Simulation summary

Ga$_{2}$O$_{3}$ in the amorphous state, 12 O atoms (those within 4 Å of the defect) at an O vacancy holding one H (charge -1; as H on metal; the missing O was bonded to 3 Ga; nearest metals Ga at 1.8 Å, Ga at 1.9 Å, Ga at 2.4 Å, Ga at 3.3 Å and Ga at 3.6 Å); r²SCAN (remark: not checked against measurements; a learned potential made the glass; metals trap two of the electrons, and in HSE06 such forms are almost never as stable as charge +1; without the cell's charged background, about 0.2 eV higher per unit of positive charge); mean O 1s binding energy shift in the initial-state approximation, relative to the same atoms without the defect 0.27 eV
InGaZnO$_{4}$ in the amorphous state, 11 non-hydroxyl O atoms (those within 4 Å of the defect) at interstitial H (charge -1; as a hydroxyl; nearest metals Ga at 2.3 Å, Ga at 2.5 Å, Zn at 2.8 Å, In at 2.9 Å and In at 3.0 Å); r²SCAN (remark: not checked against measurements; a learned potential made the glass; it may ionize in a larger cell; metals trap two of the electrons, and in HSE06 such forms are almost never as stable as charge +1; includes a lasting rearrangement of the glass; without the cell's charged background, about 0.2 eV higher per unit of positive charge); mean O 1s binding energy shift in the initial-state approximation, relative to the same atoms without the defect -0.16 eV
In$_{2}$O$_{3}$ in the amorphous state, 10 non-hydroxyl O atoms (those within 4 Å of the defect) at interstitial H (charge -1; as a hydroxyl; nearest metals In at 2.6 Å, In at 2.7 Å, In at 3.0 Å, In at 3.2 Å and In at 3.2 Å); r²SCAN (remark: not checked against measurements; a learned potential made the glass; it may ionize in a larger cell; metals trap two of the electrons, and in HSE06 such forms are almost never as stable as charge +1; includes a lasting rearrangement of the glass; without the cell's charged background, about 0.2 eV higher per unit of positive charge); mean O 1s binding energy shift in the initial-state approximation, relative to the same atoms without the defect 0.08 eV
amorphous In-Ga-Zn-O (In:Ga:Zn = 3:1:2), 12 O atoms (those within 4 Å of the defect) at an O vacancy holding one H (charge -1; as H on metal; the missing O was bonded to 2 In and 1 Ga; nearest metals In at 2.0 Å, In at 2.3 Å, Ga at 2.4 Å, Ga at 3.0 Å and Zn at 3.5 Å); r²SCAN (remark: not checked against measurements; a learned potential made the glass; metals trap two of the electrons, and in HSE06 such forms are almost never as stable as charge +1; without the cell's charged background, about 0.2 eV higher per unit of positive charge); mean O 1s binding energy shift in the initial-state approximation, relative to the same atoms without the defect -0.06 eV
amorphous In-Ga-Zn-O (In:Ga:Zn = 2:2:1), 11 non-hydroxyl O atoms (those within 4 Å of the defect) at interstitial H (charge -1; as a hydroxyl; nearest metals Zn at 2.4 Å, Ga at 2.5 Å, In at 2.5 Å, In at 3.0 Å and Ga at 3.2 Å); r²SCAN (remark: not checked against measurements; a learned potential made the glass; it may ionize in a larger cell; metals trap two of the electrons, and in HSE06 such forms are almost never as stable as charge +1; without the cell's charged background, about 0.2 eV higher per unit of positive charge); mean O 1s binding energy shift in the initial-state approximation, relative to the same atoms without the defect -0.11 eV
amorphous In-Ga-Zn-O (In:Ga:Zn = 4:2:3), 12 O atoms (those within 4 Å of the defect) at an O vacancy (charge 0; the missing O was bonded to 3 In and 1 Zn; nearest metals In at 1.8 Å, Zn at 1.8 Å, In at 2.5 Å, In at 3.1 Å and Zn at 3.6 Å); r²SCAN (remark: not checked against measurements; a learned potential made the glass); mean O 1s binding energy shift in the initial-state approximation, relative to the same atoms without the defect 0.08 eV
a-InZnO (In:Zn = 5:1), 11 O atoms (those within 4 Å of the defect) at an O vacancy (charge +2; the missing O was bonded to 4 In; nearest metals In at 2.3 Å, In at 2.5 Å, In at 2.6 Å, In at 2.7 Å and Zn at 3.2 Å); r²SCAN (remark: not checked against measurements; a learned potential made the glass; without the cell's charged background, about 0.2 eV higher per unit of positive charge); mean O 1s binding energy shift in the initial-state approximation, relative to the same atoms without the defect -0.01 eV
a-HfO$_{2}$/a-InGaZnO$_{4}$ stack, model's 4 O atoms bonded to two Hf and one Ga in the amorphous HfO2 in a stack; PBEsol on HSE06 geometries (remark: atoms' shifts narrowly missed their lab check; one small model of the interface; the band offset between the layers probably has the wrong sign); mean initial-state ΔBE(O 1s) relative to the a-InGaZnO$_{4}$ interior average -0.43 eV; lowest initial-state O 1s BE shift with respect to the average line position inside the a-InGaZnO$_{4}$ -0.70 eV; O 1s ΔBE_max (initial state, vs. a-InGaZnO$_{4}$ interior mean) 0.00 eV
amorphous In-Ga-Zn-O (In:Ga:Zn = 2:1:1), 20 non-hydroxyl O atoms (those within 4 Å of the defect) at an O vacancy holding two H (charge +2; as one H on metal and a hydroxyl; the missing O was bonded to 1 In, 1 Ga and 2 Zn; nearest metals In at 1.8 Å, Zn at 2.0 Å, Zn at 2.2 Å, Ga at 2.4 Å and Zn at 3.6 Å); r²SCAN (remark: not checked against measurements; a learned potential made the glass; without the cell's charged background, about 0.2 eV higher per unit of positive charge); mean O 1s binding energy shift in the initial-state approximation, relative to the same atoms without the defect 0.17 eV
a-HfO$_{2}$/a-In$_{3}$GaZn$_{2}$O$_{8}$ stack, model's 12 O atoms bonded to three In and one Zn in the amorphous In3GaZn2O8 in a stack; PBEsol on HSE06 geometries (remark: atoms' shifts narrowly missed their lab check; one small model of the interface); mean initial-state ΔBE(O 1s) relative to the a-In$_{3}$GaZn$_{2}$O$_{8}$ interior average 0.11 eV; lowest initial-state O 1s BE shift with respect to the average line position inside the a-In$_{3}$GaZn$_{2}$O$_{8}$ -0.45 eV; O 1s ΔBE_max (initial state, vs. a-In$_{3}$GaZn$_{2}$O$_{8}$ interior mean) 0.45 eV
amorphous In-Ga-Zn-O (In:Ga:Zn = 5:1:6), 90 O atoms, defect-free quenched configuration #2; r²SCAN (remark: not checked against measurements; a learned potential made the glass); site-averaged O 1s binding energy shift ΔE$_{B}$ neglecting final-state effects for the 5 atoms with a first coordination shell of 4 In, relative to the overall O average 0.23 eV; mean initial-state O 1s BE shift from the all-site mean for the 8 sites with 1 In, 1 Ga and 2 Zn nearest neighbours 0.13 eV; average initial-state O 1s binding energy shift of the 15 atoms bonded to 1 In and 3 Zn, relative to the average over all O atoms 0.03 eV; site-averaged O 1s binding energy shift ΔE$_{B}$ neglecting final-state effects for the 4 atoms with a first coordination shell of 4 Zn, relative to the overall O average -0.08 eV
amorphous In-Ga-Zn-O (In:Ga:Zn = 1:4:1), 12 non-hydroxyl O atoms (those within 4 Å of the defect) at interstitial H (charge +1; as a hydroxyl; nearest metals Ga at 2.3 Å, Zn at 2.5 Å, Ga at 2.5 Å, Ga at 2.5 Å and Zn at 2.8 Å); r²SCAN (remark: not checked against measurements; a learned potential made the glass; without the cell's charged background, about 0.2 eV higher per unit of positive charge); mean O 1s binding energy shift in the initial-state approximation, relative to the same atoms without the defect 0.10 eV
amorphous In-Ga-Zn-O (In:Ga:Zn = 2:1:2), 14 O atoms (those within 4 Å of the defect) at an O vacancy holding one H (charge +1; as H on metal; the missing O was bonded to 1 In and 2 Ga; nearest metals Ga at 2.1 Å, Ga at 2.4 Å, In at 2.7 Å, Zn at 3.2 Å and Zn at 3.2 Å); r²SCAN (remark: not checked against measurements; a learned potential made the glass; without the cell's charged background, about 0.2 eV higher per unit of positive charge); mean O 1s binding energy shift in the initial-state approximation, relative to the same atoms without the defect 0.25 eV
amorphous In-Ga-Zn oxide (In:Ga:Zn = 5:1:3), 15 O atoms (those within 4 Å of the defect) at an O vacancy holding one H (charge -1; as H on metal; the missing O was bonded to 1 Ga and 2 Zn; nearest metals Zn at 2.0 Å, Zn at 2.0 Å, Ga at 2.1 Å, In at 2.6 Å and Ga at 3.3 Å); r²SCAN (remark: not checked against measurements; a learned potential made the glass; metals trap two of the electrons, and in HSE06 such forms are almost never as stable as charge +1; without the cell's charged background, about 0.2 eV higher per unit of positive charge); mean O 1s binding energy shift in the initial-state approximation, relative to the same atoms without the defect -0.05 eV
a-InZnO (In:Zn = 2:1), 13 O atoms (those within 4 Å of the defect) at an O vacancy (charge +2; the missing O was bonded to 1 In and 3 Zn; nearest metals Zn at 2.0 Å, Zn at 2.0 Å, Zn at 2.3 Å, In at 2.7 Å and In at 3.3 Å); r²SCAN (remark: not checked against measurements; a learned potential made the glass; without the cell's charged background, about 0.2 eV higher per unit of positive charge); mean O 1s binding energy shift in the initial-state approximation, relative to the same atoms without the defect 0.23 eV
amorphous In-Ga-Zn oxide (In:Ga:Zn = 3:1:1), 14 O atoms (those within 4 Å of the defect) at an O vacancy (charge +2; the missing O was bonded to 2 In and 2 Zn; nearest metals In at 2.0 Å, Zn at 2.3 Å, Zn at 2.3 Å, In at 3.0 Å and Zn at 3.4 Å); r²SCAN (remark: not checked against measurements; a learned potential made the glass; includes a lasting rearrangement of the glass; without the cell's charged background, about 0.2 eV higher per unit of positive charge); mean O 1s binding energy shift in the initial-state approximation, relative to the same atoms without the defect 0.28 eV
amorphous In-Ga-Zn-O (In:Ga:Zn = 2:1:3), 12 O atoms (those within 4 Å of the defect) at an O vacancy (charge 0; the missing O was bonded to 1 In and 2 Zn; nearest metals In at 1.2 Å, Zn at 2.3 Å, Zn at 2.4 Å, In at 3.0 Å and Zn at 3.1 Å); r²SCAN (remark: not checked against measurements; a learned potential made the glass; includes a lasting rearrangement of the glass); mean O 1s binding energy shift in the initial-state approximation, relative to the same atoms without the defect 0.06 eV
a-GaZnO (Ga:Zn = 1:1), 11 O atoms (those within 4 Å of the defect) at interstitial H (charge -1; as H on metal; nearest metals Zn at 1.7 Å, Zn at 1.9 Å, Zn at 2.3 Å, Zn at 2.8 Å and Zn at 3.0 Å); r²SCAN (remark: not checked against measurements; a learned potential made the glass; usually not the lowest form at this charge; includes a lasting rearrangement of the glass; without the cell's charged background, about 0.2 eV higher per unit of positive charge); mean O 1s binding energy shift in the initial-state approximation, relative to the same atoms without the defect -0.02 eV
amorphous In-Ga-Zn-O (In:Ga:Zn = 3:2:1), 17 non-hydroxyl O atoms (those within 4 Å of the defect) at an O vacancy holding two H (charge +2; as one H on metal and a hydroxyl; the missing O was bonded to 2 In, 1 Ga and 1 Zn; nearest metals Ga at 1.9 Å, Zn at 2.4 Å, In at 2.7 Å, In at 3.0 Å and In at 3.7 Å); r²SCAN (remark: not checked against measurements; a learned potential made the glass; without the cell's charged background, about 0.2 eV higher per unit of positive charge); mean O 1s binding energy shift in the initial-state approximation, relative to the same atoms without the defect 0.22 eV
amorphous In-Ga-Zn-O (In:Ga:Zn = 4:1:1), 10 O atoms (those within 4 Å of the defect) at an O vacancy (charge +2; the missing O was bonded to 3 In and 1 Ga; nearest metals In at 2.2 Å, In at 2.4 Å, Ga at 2.6 Å, In at 2.8 Å and In at 3.8 Å); r²SCAN (remark: not checked against measurements; a learned potential made the glass; without the cell's charged background, about 0.2 eV higher per unit of positive charge); mean O 1s binding energy shift in the initial-state approximation, relative to the same atoms without the defect 0.21 eV
amorphous In-Ga oxide (In:Ga = 1:2), 14 O atoms (those within 4 Å of the defect) at an O vacancy (charge +2; the missing O was bonded to 1 In and 2 Ga; nearest metals Ga at 1.7 Å, Ga at 1.9 Å, In at 2.2 Å, In at 3.2 Å and Ga at 3.5 Å); r²SCAN (remark: not checked against measurements; a learned potential made the glass; without the cell's charged background, about 0.2 eV higher per unit of positive charge); mean O 1s binding energy shift in the initial-state approximation, relative to the same atoms without the defect 0.14 eV
amorphous SiO2 between W(110) electrodes with 1.8 more O per nm², model's 5 O atoms bonded to three W and one Si in the amorphous SiO2 in a stack; PBEsol on r2SCAN geometries (remark: atoms' shifts narrowly missed their lab check; one small model of the interface; the stack has a lower, rebuilt form; the shift's zero is unsure by a few tenths of an eV); average initial-state O 1s binding energy minus the mean value in the amorphous SiO$_{2}$ layer 3–5.5 Å from the metal 1.14 eV; minimum initial-state O 1s core-level shift relative to the mean line in amorphous SiO$_{2}$ 3 to 5.5 Å from the metal 1.01 eV; highest oxygen 1s core-level binding-energy shift (initial state) from the average over the amorphous SiO$_{2}$ region 3 to 5.5 Å from the metal 1.36 eV
monoclinic HfO2(010) between W(110) electrodes, model's 49 O atoms bonded to three Hf in the monoclinic HfO2(010) in a stack; PBEsol on r2SCAN geometries (remark: atoms' shifts narrowly missed their lab check; one small model of the interface; the shift's zero is unsure by a few tenths of an eV); mean ΔE$_{B}$(O 1s) (initial state, relative to mean E$_{B}$ at 3–5.5 Å from the metal in monoclinic HfO$_{2}$(010)) -0.25 eV; lowest O 1s binding-energy shift in the initial-state approximation, with respect to the average for atoms 3–5.5 Å from the metal in monoclinic HfO$_{2}$(010) -0.67 eV; max. initial-state O 1s BE shift vs. the mean line in m-HfO$_{2}$(010) 3–5.5 Å from the metal 0.09 eV
orthorhombic Hf0.5Zr0.5O2 between TiN(111) electrodes with 5.6 more O per nm², model's 72 O atoms bonded to two Hf and two Zr in the orthorhombic Hf0.5Zr0.5O2 in a stack; PBEsol on r2SCAN geometries (remark: atoms' shifts narrowly missed their lab check; one small model of the interface; the oxide has a head-to-head domain wall; the shift's zero is unsure by a few tenths of an eV); mean initial-state O 1s binding-energy shift (relative to the mean line 3 to 5.5 Å from the metal in the orthorhombic Hf0.5Zr0.5O2) 0.13 eV; lowest initial-state O 1s binding-energy shift (relative to the mean line 3 to 5.5 Å from the metal in the orthorhombic Hf0.5Zr0.5O2) -0.39 eV; highest initial-state O 1s binding-energy shift (relative to the mean line 3 to 5.5 Å from the metal in the orthorhombic Hf0.5Zr0.5O2) 0.58 eV